DFT results

Within r²SCAN+SOC, the (001) surface of tetragonal GeHfV in P4/nmm (14.4 Å film) is found to have a computed band gap of 0.0 eV.
In2Te in P-3m1 was studied in WC, where its computed band gap equals 0.0 eV.
monoclinic Ba₃In₂P₄ in C2/m was studied in DFT (LDA) (remark: doubtful: the gap is so narrow that the bands may be crossed or inverted), where its computed band gap equals 0.1 eV.
orthorhombic Co₁₀Ta₅V in Immm was studied in DFT-PBEsol, where its computed band gap equals 0.0 eV.
monoclinic B₂Ba₂CoO₆ in C2/m was studied in DFT-HSE06 (remark: not the ground state), where its computed band gap equals 4.3 eV.
The (110) surface of Heusler AlMnRh₂ (8.4 Å film) was studied in DFT-HSE06, where its computed band gap equals 0.0 eV.
The (001) surface of monoclinic AgCuLa in C2/m (11.5 Å film) was studied in DFT-r2SCAN, where its computed band gap equals 0.0 eV.
The (100) surface of orthorhombic Al₅AsP₂Sb₂ in Imm2 (6.1 Å film) was studied in DFT-r2SCAN, where its computed band gap equals 0.4 eV.
Within DFT-r2SCAN, the (100) surface of tetragonal ordered Hg₀.₄Zn₀.₆Te in I4̄m2 (8.8 Å film) is found to have a computed band gap of 1.3 eV.
A film with its surfaces parallel to the (001) planes of Ca₄NSn₂ (about 7 Å thick (on the ordered crystal's own axes), with Mg for the outermost Ca) was studied in DFT-PBEsol, where its computed band gap equals 0.0 eV.
Within DFT-HSE06, the (100) surface of Au3Sn2Sb in C2/c (10.2 Å film) is found to have a computed band gap of 0.0 eV.
orthorhombic LaMgNO in Pca2₁ was studied in DFT-HSE06, where its computed band gap equals 2.5 eV.
Within optB88-vdW, a film with its surfaces parallel to the (010) planes of Cl₃Li₂Tl (about 8 Å thick (on the ordered crystal's own axes), with Cs for the outermost Tl) is found to have a computed band gap of 4.1 eV.
Within DFT-HSE06, monoclinic As₂Ba₂Ge in P2₁/c is found to have a computed band gap of 1.0 eV.
Within HSE06+D3(BJ), rhombohedral AsP₃ in R3m is found to have a computed band gap of 0.0 eV.
Ba2PbF6 in Immm was studied in HISS, where its computed band gap equals 6.9 eV.